Simulation summary

| compound | symmetry | functional | shear modulus of elasticity [GPa] | Young's modulus E [GPa] | Poisson coefficient | ρ_calc [g/cm^3] | K [GPa] | universal elastic anisotropy index |
|---|---|---|---|---|---|---|---|---|
| Ca₅MgIn₄ | P4/mmm, No. 123 | DFT (r2SCAN) | 22.0 | 54.7 | 0.24 | 3.94 | 35.3 | 2.6 |
| Ca₂NiPtZn | Imm2, No. 44 | DFT (r2SCAN) | 33.7 | 88.2 | 0.31 | 6.67 | 75.3 | 0.34 |
| Y2Rh5B4 | Fmmm | DFT (r2SCAN) | 96.2 | 249 | 0.29 | 8.23 | 198 | 0.29 |
| Co5InAl4 | P4/mmm | DFT (r2SCAN) | 112 | 271 | 0.22 | 7.08 | 159 | 0.28 |